{"formula": "TaK3S4", "sg": "No. 160", "xc": "r²SCAN+rVV10", "bulk modulus B0 [GPa]": 22}
{"formula": "chalcopyrite MgSiP2", "sg": "I-42d", "case": "start: r²SCAN", "xc": "G0W0 from r²SCAN", "smallest direct quasiparticle gap from G0W0 on top of r2SCAN [eV]": 2.34, "smallest vertical gap minus band gap by single-shot GW on r2SCAN orbitals [eV]": 0.00, "expt.": "band gap 2.03 eV (chalcopyrite, 298 K, pseudodirect, E perpendicular to c, photoconductivity)"}
{"formula": "VRh2O6", "sg": "No. 136", "case": "double counting: following, bands: r2scan, kelvin: 600", "xc": "r²SCAN+DMFT at 600 K", "remark": "with mostly assumed scattering", "paramagnetic DMFT electronic thermal conductivity at 600 K [W m⁻¹ K⁻¹]": 3.1}
{"formula": "Tc5Si3(10-10) surface", "sg": "No. 193", "xc": "r2SCAN", "E_surf [J/m2]": 2.3}
{"formula": "MgAgYTe3", "sg": "No. 160", "case": "temperature: 600, bands: hse06, carriers: electrons, doping: 19", "xc": "strained cells' levels (r²SCAN, without spin-orbit coupling)", "conduction-band deformation potential [eV]": 1.3}
{"formula": "Cu2In2SnS5", "sg": "P1", "xc": "r²SCAN+rVV10", "ρ [g/cc]": 4.80, "signed distance to the hull of all other phases (positive above) [meV atom⁻¹]": 32, "cohesion energy [eV atom⁻¹]": 3.82}
{"formula": "Ga5TlTe8", "sg": "No. 3", "xc": "r²SCAN+rVV10", "total magnetic moment per atom [μ_B/atom]": 0.0}
{"formula": "SnMg2GeP4", "sg": "No. 82", "xc": "Boltzmann equation in r²SCAN", "proportion of κL due to wave-like phonon tunnelling at 300 K (Boltzmann equation, r2SCAN) [%]": 0.57, "lattice thermal conductivity anisotropy ratio κ_max/κ_min at 300 K (BTE, r2SCAN)": 1.09, "minimum principal component of κph(300 K) from the BTE at the r²SCAN level [W m⁻¹ K⁻¹]": 17.74, "mean relative spectral width of the phonon modes at 300 K from Boltzmann transport theory at the r²SCAN level [%]": 0.72, "avg. lattice thermal conductivity (LTC) at 300 K with the r2SCAN meta-GGA [W m⁻¹ K⁻¹]": 18.3}
{"formula": "K2HfSi3O9·H2O", "sg": "No. 19", "xc": "G0W0 from r²SCAN (with r²SCAN's spin-orbit coupling added)", "calculated G0W0+SOC direct band gap [eV]": 8.29, "calculated energy of the minimum direct gap above Eg in G₀W₀ with SO coupling [eV]": 0.03}
{"formula": "IrFe3LaSb12(02-21) surface", "sg": "No. 148", "case": "ISPIN = 1", "xc": "r2SCAN", "remark": "may be polar", "E_surf [J/m2]": 1.0}
{"formula": "Fe2Co7Al2B8", "sg": "Immm", "xc": "r²SCAN, harmonic", "r2SCAN frequency of the lowest optical mode at Γ (negative values denote imaginary frequencies) [cm⁻¹]": 78, "highest Γ-point phonon frequency without LO-TO splitting (r2SCAN) [cm⁻¹]": 785, "lowest r2SCAN phonon frequency at zone-boundary points q = G/2 (negative if imaginary) [cm⁻¹]": 38, "r2SCAN imaginary soft-mode frequency (most negative value, 0 if none) [cm⁻¹]": 0, "highest lattice vibrational frequency from the r2SCAN meta-GGA [cm⁻¹]": 810, "mean vibrational frequency from the r²SCAN functional [cm⁻¹]": 395}
{"formula": "ZrNH", "sg": "P-62m", "xc": "HSE06", "valence band complexity factor Nv*K* from HSE06": 1.1, "HSE06 hole effective mass along the lightest direction [mₑ]": 0.53, "largest principal hole effective mass (HSE06) [mₑ]": 0.70, "HSE06 minimum direct VB1–VB2 splitting near the VBM [eV]": 0.00, "assured hole Fermi surface complexity factor (HSE06)": 1.0, "assured m*_DOS,h (HSE06) [mₑ]": 0.59}